{"formula": "V3MoO6", "sg": "Ia-3", "xc": "r2SCAN+U", "ρ_calc [g/cm³]": 5.26, "formation energy with respect to competing phases [meV per atom]": -1}
{"formula": "BaCaNdBiO6", "sg": "#2", "xc": "r2SCAN", "ρ_calc [g/cm³]": 6.61, "formation energy with respect to competing phases [meV per atom]": 54}
{"formula": "Ni2O3", "sg": "#148", "measured": "Ni2O3 (phase not stated): density 4.83 g/cm³", "xc": "r2SCAN", "ρ_calc [g/cm³]": 6.14, "cohesion energy [eV/atom]": 4.65}
{"formula": "NaInO2", "sg": "#166", "xc": "r2SCAN", "ρ_calc [g/cm³]": 5.70, "formation energy with respect to competing phases [meV per atom]": -171, "cohesion energy [eV/atom]": 4.17}